{"compound": "methylated amorphous SiO2 (a model of SiOCH), with 2.8 Si-CH3 and 1.4 OH per nm², carrying the product of O-H* + Ru(cymene)(chd) → O-Ru(cymene)(chd·H)*", "system": "reaction Ru(cymene)(chd·H)* + H2 → RuH(cymene)* + chd·H2, 1.45 nm² cell, gas at 10 Pa", "method": "transition-state theory on r2SCAN+rVV10", "remark": "not checked against measurements; a higher saddle may lie on the way; a lower path may exist; one patch of a glass that a learned potential made; the slab may have a lower form", "Arrhenius activation energy of the reaction from the adsorbed state at 250 °C [eV]": 0.69, "log10 A (s⁻¹), reaction from the adsorbed state, 250 °C": 11.6, "log10 of the rate constant from the adsorbed state in s⁻¹ at 250 °C": 4.9, "log10 of the rate constant of the reverse reaction in s⁻¹ at 250 °C": 7.5, "log10 of the reactive uptake coefficient at 250 °C": -8.1}
{"compound": "β-Ga2O3(010) slab with a fluorinated surface holding 11.6 F per nm²", "system": "reaction Ga* + 3 F* + 2 CH3OH(g) → Ga vacancy + GaF(OCH3)2(g) + 2 HF(g) at a top Ga atom (originally bonded to 3 F and 2 O), 1.37 nm² cell", "method": "r2SCAN+rVV10", "remark": "this method missed its lab check on which materials etch; the surface is metastable, as it has a lower form", "overall reaction energy, normalized per atom removed [eV]": 5.44}
{"compound": "6R-calcium digermanide", "system": "r2SCAN structure", "method": "r2SCAN+SOC", "resistivity–mean free path product for transport along a, constant-λ approximation [×10⁻¹⁶ Ω m²]": 93.8, "ρ₀λ product along c (constant mean free path approximation) [×10⁻¹⁶ Ω m²]": 140, "ρλ product (constant mean free path, from the direction-averaged conductivity) [×10⁻¹⁶ Ω m²]": 105}
{"compound": "five-coordinate site of α-AlF3(01-12)", "system": "reaction Al* + 3 F* + 2 Sn(acac)2(g) → Al vacancy + AlF(acac)2(g) + 2 SnF(acac)(g) at a top Al atom (originally bonded to 5 F), 1.92 nm² cell", "method": "HSE06-D3(BJ)//r2SCAN+rVV10", "remark": "r2SCAN+rVV10 missed its lab check on which materials etch", "overall reaction energy, normalized per atom removed [eV]": 3.67}
{"compound": "the reaction SiH2I* → SiHI* + H* on Si-terminated NbSi2(10-12)", "method": "harmonic transition-state theory on rev-vdW-DF2", "remark": "this method missed its lab check on barriers; a bond is so stretched that an adsorbate may be little more than its pieces; further bonds break past the saddle", "log₁₀ of the forward rate constant kf (s⁻¹) at 200 °C": 11.2, "log₁₀ of the forward rate constant kf (s⁻¹) at 300 °C": 11.5, "log₁₀ of the forward rate constant kf (s⁻¹) at 400 °C": 11.7}
{"compound": "H-terminated Si(111) (one H per surface Si atom)", "system": "reaction Si-H* + GaMe3 → Si-GaMe2* + CH4 (ligand exchange on a hydrogen-ended surface), 1.15 nm² cell", "method": "HSE06-D3(BJ)//r2SCAN+rVV10 with a ωB97M-V cluster correction", "remark": "not checked against measurements", "initial-state adsorption energy ΔE_ads (negative if energetically favourable) [eV]": -0.45, "reaction energy from separated reactants to separated products [eV]": -0.92, "energy change on going from infinitely separated reactants to surface-bound products, before any desorb [eV]": -1.07, "ΔE for desorption of the volatile product [eV]": 0.15}
{"compound": "α-aluminum(III) oxide", "space_group": "R-3c, rhombohedral", "system": "carbon incorporated on the aluminum sublattice (CAl), in its lowest form at each charge", "method": "DD-r2SCAN", "remark": "the supercell may bias an open shell's anisotropy; not checked against measurements", "slope of the defect formation energy versus biaxial strain in the (001) plane (tensile positive) for charge state 0 [meV/%]": 161, "dE_f/dε (uniaxial stress ∥ [100], tensile ε > 0, q = 0) [meV/%]": 57}
{"compound": "wurtzite BeO", "space_group": "P63mc", "system": "P on O's site, neutral, 1 unpaired electron, 1e20 defects/cm³, averaged over directions", "method": "HSE06 (partly with r2SCAN force constants) + T-matrix and Boltzmann transport", "remark": "the same calculation in r2SCAN missed its lab check; leaves out scattering by the defect's spin or reorientation; the change in the bonds probably reaches beyond the atoms calculated; from a small supercell, whose images affect the defect strongly", "phonon thermal conductivity at 300 K with the defect's mass mismatch but unchanged force constants [W m-1 K-1]": 276, "LTC at 300 K with the defect modelled solely by changes in interatomic force constants [W m-1 K-1]": 159}
{"compound": "amorphous In-Ga-Zn-O (In:Ga:Zn = 1:2:1)", "system": "metal with the most spin at an O vacancy holding one H (charge 0; with one electron trapped on metals)", "method": "LAK on r2SCAN geometries", "remark": "not checked against measurements; a learned potential made the glass; the isotropic part lacks core polarization; such forms are almost never the stable ones; some sites may ionize in a larger cell", "isotropic ⁶⁹Ga hyperfine coupling (highest of 5 sites where that is Ga) [MHz]": 2714, "scatter (1σ) of the isotropic ⁶⁹Ga hyperfine coupling (over 5 sites where that is Ga) [MHz]": 629}
{"compound": "cobalt disilicide", "space_group": "Fm-3m, cubic", "system": "fluorite-type structure, in biaxial tension in (100), equal strains in the plane, free along its normal", "method": "GGA-PBEsol", "average in-plane true stress at 0.8% biaxial strain [GPa]": 1.82, "average in-plane true stress at 2% biaxial strain [GPa]": 4.59, "average in-plane true stress at 4% biaxial strain [GPa]": 9.19, "average in-plane true stress at 6% biaxial strain [GPa]": 13.7, "average in-plane true stress at 8% biaxial strain [GPa]": 17.7, "average in-plane true stress at 10% biaxial strain [GPa]": 21.4}
{"compound": "H-covered Ge(111)", "system": "reaction SiHCl3(g) + H* → SiHCl2* + HCl(g) (exchange with a surface group; the two bonds swap partners) at a surface Ge atom, 1.25 nm² cell", "method": "rev-vdW-DF2//r2SCAN+rVV10", "remark": "not checked against measurements", "binding energy before reaction (negative if bound) [eV]": -0.23, "reaction energy from separated reactants to separated products [eV]": 0.40, "reaction energy excluding product desorption (separated reactants to adsorbed products) [eV]": 0.21, "energy cost of desorbing the gaseous product from the surface [eV]": 0.19}
{"compound": "reaction ZrCp2* → Zr(Cp)* + (Cp)* on Si-terminated ZrSi2(021) (axes c < a < b)", "method": "r2SCAN+rVV10//rev-vdW-DF2", "remark": "the same calculation in rev-vdW-DF2 missed its lab check; DFT didn't follow the whole path", "activation barrier relative to the adsorbed reactant [eV]": 1.28}
{"compound": "O_i in amorphous InGaZnO4", "system": "at a site where it rests at charge 0 as a peroxide ion, with O bonded to Ga at 1.94 Å, Ga at 2.32 Å, and O bonded to Ga at 1.89 Å, Zn at 2.27 Å, Zn at 2.36 Å", "method": "HSE06 (relaxed in HSE06)", "remark": "a learned potential made the glass; not checked against measurements, and a related check on crystals missed; the RPA puts such levels lower in energy; one site in one model", "charge-state transition level (0/2-) under the CBM [eV]": 1.15}
{"compound": "a free-standing (11-20) film of 3 cation layers cut from hexagonal (P-3m1) La2O3", "system": "indexed on a 3.9 × 3.9 × 6.1 Å cell, bare", "method": "r2SCAN+rVV10", "remark": "not checked against measurements", "layer-averaged bond length for cation layer 1 (layer 1 outermost, both faces averaged) [Å]": 2.338, "layer-averaged bond length for cation layer 2 (layer 1 outermost, both faces averaged) [Å]": 2.476}
{"compound": "titanium disilicide", "space_group": "Fddd, orthorhombic", "system": "chromium incorporated on the silicon sublattice (CrSi), with a the shortest axis and c the longest", "method": "RPBE + defect scattering theory", "remark": "not checked against measurements; it's magnetic in only some functionals", "direction-averaged residual resistivity per atomic percent in the dilute limit [μΩ cm per at.%]": 31.8}
{"compound": "an isolated pair of neutral Cl and Ag atoms", "system": "lowest electronic state found, relative to the separate atoms", "method": "scalar-relativistic PBE0", "remark": "not checked against measurements", "energy relative to the separated atoms at R = 0.6 Å [eV]": 838.7, "energy relative to the separated atoms at R = 0.7 Å [eV]": 506.4, "energy relative to the separated atoms at R = 0.8 Å [eV]": 299.0, "energy relative to the separated atoms at R = 0.9 Å [eV]": 179.1, "energy relative to the separated atoms at R = 1 Å [eV]": 110.3, "energy relative to the separated atoms at R = 1.1 Å [eV]": 69.60}
{"compound": "(001) zirconium trialuminide surface", "space_group": "I4/mmm, tetragonal", "system": "outer planes as cut: Al2/Al/Zr/Al2 at depths of 0.0/2.2/2.3/4.3 Å, axes: 4.0 × 4.0 × 17.3 Å", "method": "optB88-vdW//rev-vdW-DF2", "remark": "not checked against measurements", "specific surface energy (at mid-range chemical potentials) [J/m^2]": 1.46}
{"compound": "bare Ir(111) slab", "system": "C atom (bonded to H and 2 O) of intact adsorbed HCOOH, coverage 0.98 per nm²", "method": "r2SCAN ΔSCF on r2SCAN+rVV10 geometries", "remark": "not checked against measurements", "ΔBE(C 1s) vs. C bonded to H and 2 O in HCOOH(g) (adsorbate-free surface work function added) [eV]": -2.63, "initial-state part of the C 1s shift (relative to C bonded to H and 2 O in gaseous HCOOH, after adding the adsorbate-free surface's work function) [eV]": 1.67, "final-state (screening) part of the C 1s shift (relative to C bonded to H and 2 O in gaseous HCOOH, after adding the adsorbate-free surface's work function) [eV]": -4.30}
{"compound": "a 4-atom Ag cluster on 4H-SiC(0001), with one H on each top Si atom", "system": "lowest form found, unreacted with the surface", "method": "HSE06+D3(BJ)//r2SCAN+rVV10", "remark": "the same calculation in r2SCAN+rVV10 missed its lab check", "binding energy per atom relative to isolated adatoms (positive = bound) [eV]": 0.99, "E_bind per atom, free-atom reference (positive = stable) [eV]": 1.37, "dissociation energy into adsorbed 2-atom and 2-atom clusters [eV]": 1.00}
{"compound": "reaction Rh(acac)(cod)* → Rh(cyclo[CH2CH2CHCHCH2CHCHCH])(acac)* + H* on Rh(111) precovered with 5.7 NH per nm²", "system": "1.57 nm² cell, acac: acetylacetonate, cod: 1,5-cyclooctadiene", "method": "RPBE//rev-vdW-DF2", "ETS − E(gas-phase reactant) [eV]": 4.23}
{"compound": "vacancy of Sn beside a vacancy of S in free-standing monolayer 1T-SnS2", "method": "HSE", "remark": "depends on the cell's size; not checked against measurements", "binding energy of the complex for neutral pair from neutral constituents (> 0 is attractive) [eV]": 2.02}
{"compound": "TiO2 in the rutile structure with Sn occupying 1 of the Ti sites in 8 formula units", "system": "(110) film clamped to the lattice of IrO2, space group P1, the ideal rutile cell's axes a ≤ b, single domain at 0 K and fixed strain", "method": "LDA", "remark": "the same calculation in r2SCAN+rVV10 missed its lab check; seems to include a switch that may be irreversible; the cell is polar, so this may be a frozen ferroelectric's response; undoped rutile TiO2 comes out much too soft", "ΔD/(ε0 ΔE) normal to the film between E = ±1 MV/cm": 239, "out-of-plane ΔP at 1 MV/cm (stiffer polarity) [μC/cm²]": 16.36, "energy-storage density W at 1 MV/cm normal to the film in the stiffer sense [J/cm³]": 6.79}
{"compound": "wurtzite indium mononitride", "space_group": "P63mc, hexagonal", "system": "aluminum incorporated on the indium sublattice (AlIn), neutral", "method": "GGA-PBEsol", "distance between Al and its nearest N neighbour [Å]": 1.94, "2nd to 4th shortest Al–N interatomic distance [Å]": 1.95}
{"compound": "carbon dangling bond back-bonded to three silicon atoms near the interface of SiO2 with the (1-100) face of 4H-SiC", "system": "0.2 Å into the 4H-SiC from interface 1, total charge 0, reaction: C• + H2 → C-H + H", "method": "r2SCAN + transition-state theory with a kT/h prefactor", "remark": "one path at one site in one model; the same calculation in HSE06 missed its lab check", "log10 of the forward rate constant (s⁻¹) from the ZPE-corrected barrier at 125 °C": 7.5, "log10 of the forward rate constant (s⁻¹) from the ZPE-corrected barrier at 400 °C": 9.9, "zero-point-corrected log10 of the reverse reaction rate in s⁻¹ at 125 °C": 8.8, "zero-point-corrected log10 of the reverse reaction rate in s⁻¹ at 400 °C": 10.7}